Computed values

DFT-r2SCAN run on orthorhombic Zr₁₁Ni₄Zn₉ [Cmmm] finished: average net Bader charge per Zr atom = 1.27 e, average net Bader charge per Ni atom = -1.46 e, average net Bader charge per Zn atom = -0.90 e
DFT-r2SCAN run on triclinic Li₂La₃CmSb₂O₁₂ [P1] finished: average net Bader charge per Li atom = 0.91 e, average net Bader charge per La atom = 2.17 e, Bader partial charge averaged over Cm sites = 2.14 e, average net Bader charge per Sb atom = 3.00 e, average net Bader charge per O atom = -1.37 e
DFT-r2SCAN run on orthorhombic Bi₂O₂(SeO₄) [Ccce] finished: average net Bader charge per Bi atom = 2.05 e, average net Bader charge per Se atom = 2.96 e, average net Bader charge per O atom = -1.18 e
r2SCAN+rVV10 run on orthorhombic Ba₂AgN [Cmcm] finished: average net Bader charge per Ba atom = 1.24 e, average net Bader charge per Ag atom = -0.70 e, average net Bader charge per N atom = -1.78 e
DFT-r2SCAN run on orthorhombic VRuAs [Pnma] finished: average net Bader charge per V atom = 1.14 e, average net Bader charge per Ru atom = -0.54 e, average net Bader charge per As atom = -0.60 e
r2SCAN+rVV10 run on monoclinic Na₂CeScSe₄ [P2/m] finished: average net Bader charge per Na atom = 0.86 e, average net Bader charge per Ce atom = 1.78 e, average net Bader charge per Sc atom = 1.83 e, average net Bader charge per Se atom = -1.33 e
DFT-r2SCAN run on orthorhombic Zr₄RhPd [Cmmm] finished: average net Bader charge per Rh atom = -1.75 e, average net Bader charge per Pd atom = -1.48 e
DFT-r2SCAN run on tetragonal ScMg₁₄Zr [P4/mmm] finished: average net Bader charge per Sc atom = 0.79 e, average net Bader charge per Mg atom = 0.21 e, average net Bader charge per Zr atom = -3.70 e
DFT-r2SCAN run on orthorhombic NbMnCo [Imma] finished: average net Bader charge per Nb atom = 0.89 e, average net Bader charge per Mn atom = -0.09 e, average net Bader charge per Co atom = -0.80 e
DFT-r2SCAN run on cubic Ag₃Sn [Pm3̄m] finished: average net Bader charge per Ag atom = -0.08 e, average net Bader charge per Sn atom = 0.25 e
r2SCAN+U run on NaVSi₂O₆ pyroxene finished: average net Bader charge per Na atom = 0.89 e, average net Bader charge per V atom = 2.02 e, average net Bader charge per Si atom = 3.33 e, average net Bader charge per O atom = -1.60 e
DFT-r2SCAN run on hexagonal Y₃AlN₂ [P6₃/mmc] finished: average net Bader charge per Y atom = 1.76 e, average net Bader charge per Al atom = -1.26 e, average net Bader charge per N atom = -2.00 e
r2SCAN+rVV10 run on K4HBrCl2 [P2/m] finished: average net Bader charge per K atom = 0.83 e, average net Bader charge per H atom = -0.80 e, average net Bader charge per Br atom = -0.83 e, average net Bader charge per Cl atom = -0.85 e
r2SCAN+U run on Mg6ZnCoO8 [P4/mmm] finished: average net Bader charge per Mg atom = 1.75 e, average net Bader charge per Zn atom = 1.31 e, average net Bader charge per Co atom = 1.33 e, average net Bader charge per O atom = -1.64 e
DFT-r2SCAN run on tetragonal Rh₂PtInB [P4/mmm] finished: average net Bader charge per Rh atom = -0.25 e, average net Bader charge per Pt atom = -0.58 e, average net Bader charge per In atom = 0.94 e, average net Bader charge per B atom = 0.13 e
DFT-r2SCAN run on tetragonal LaCu₂Zn₄ [I4/mmm] finished: average net Bader charge per La atom = 1.32 e, average net Bader charge per Cu atom = -0.20 e, average net Bader charge per Zn atom = -0.23 e
DFT-r2SCAN run on tetragonal Zr₅Ru₄Pt [P4/mmm] finished: average net Bader charge per Zr atom = 1.58 e, average net Bader charge per Ru atom = -1.55 e, average net Bader charge per Pt atom = -1.68 e
DFT-r2SCAN run on cubic AgMn₂Se₄ [Fd3̄m] finished: average net Bader charge per Ag atom = 0.35 e, average net Bader charge per Mn atom = 1.19 e, average net Bader charge per Se atom = -0.68 e
r2SCAN+rVV10 run on triclinic C₂₀H₁₄F₄O₄ [P1̄] finished: average net Bader charge per C atom = 0.30 e, average net Bader charge per H atom = 0.10 e, average net Bader charge per O atom = -1.18 e, average net Bader charge per F atom = -0.69 e
r2SCAN+rVV10 run on orthorhombic Ba₄AuP₂ [Imma] finished: average net Bader charge per Ba atom = 1.23 e, average net Bader charge per Au atom = -1.04 e, average net Bader charge per P atom = -1.85 e
DFT-r2SCAN run on tetragonal Ti₄PdZn₅ [P4/mmm] finished: average net Bader charge per Ti atom = 1.09 e, average net Bader charge per Pd atom = -0.64 e, average net Bader charge per Zn atom = -0.75 e
DFT-r2SCAN run on tetragonal Ta₄ZnB [P4/mcc] finished: average net Bader charge per Ta atom = 0.61 e, average net Bader charge per Zn atom = -0.89 e, average net Bader charge per B atom = -1.56 e
r2SCAN+rVV10 run on orthorhombic Ba₃SiSe₅ [Pnma] finished: average net Bader charge per Ba atom = 1.47 e, average net Bader charge per Si atom = 2.31 e, average net Bader charge per Se atom = -1.34 e
DFT-r2SCAN run on orthorhombic Ca₃PtN [Pnma] finished: average net Bader charge per Ca atom = 1.36 e, average net Bader charge per Pt atom = -2.06 e, average net Bader charge per N atom = -2.01 e
DFT-r2SCAN run on orthorhombic Zr₄IrCu [Cmmm] finished: average net Bader charge per Ir atom = -2.27 e, average net Bader charge per Cu atom = -0.97 e
r2SCAN+U run on triclinic CoSnF₄ [P1̄] finished: average net Bader charge per Co atom = 1.56 e, average net Bader charge per Sn atom = 1.62 e, average net Bader charge per F atom = -0.79 e
r2SCAN+rVV10 run on rhombohedral YGaTe₂ [R3̄m] finished: average net Bader charge per Y atom = 1.82 e, average net Bader charge per Ga atom = 0.47 e, average net Bader charge per Te atom = -1.15 e
r2SCAN+U run on monoclinic CaFe₂AmO₆ [P2₁] finished: average net Bader charge per Ca atom = 1.61 e, average net Bader charge per Fe atom = 1.88 e, average net Bader charge per Am atom = 2.34 e, average net Bader charge per O atom = -1.29 e
DFT-r2SCAN run on hexagonal LaZn₃P₃ [P6₃/m] finished: average net Bader charge per La atom = 1.74 e, average net Bader charge per Zn atom = 0.60 e, average net Bader charge per P atom = -1.17 e
DFT-r2SCAN run on monoclinic Ag₅TeO₄ [C2/m] finished: average net Bader charge per Ag atom = 0.28 e, average net Bader charge per Te atom = 3.27 e, average net Bader charge per O atom = -1.17 e
DFT-r2SCAN run on rhombohedral AgCu₈Se₆ [R3̄] finished: average net Bader charge per Ag atom = 0.44 e, average net Bader charge per Cu atom = 0.36 e, average net Bader charge per Se atom = -0.55 e
r2SCAN+U+rVV10 run on triclinic Mn(N₂H₅)₂(SO₄)₂ (manganese hydrazinium sulfate) [P1̄] finished: average net Bader charge per Mn atom = 1.59 e, average net Bader charge per N atom = -0.81 e, average net Bader charge per H atom = 0.50 e, average net Bader charge per S atom = 4.07 e, average net Bader charge per O atom = -1.43 e